Calculated properties

| crystal | symmetry | functional | theoretical least direct gap [eV] |
|---|---|---|---|
| CrZn₂MgN₄ | #31 | DFT (r2SCAN) | 1.78 |